{"formula": "otherwise clean GaSb(110)", "case": "reaction C2H5* + H* → C2H6(g) (recombinative desorption) at two bonded surface atoms (Ga-C2H5 and Sb-H), 1.58 nm² cell", "xc": "r2SCAN+rVV10", "d(C–H) at the TS (bond formed) [angstrom]": 1.64, "TS bond length of the Ga–C bond that is cleaved [angstrom]": 2.17, "TS bond length of the Sb–H bond that is cleaved [angstrom]": 2.05, "lower bound on the imaginary frequency of the transition state [cm⁻¹]": 1061}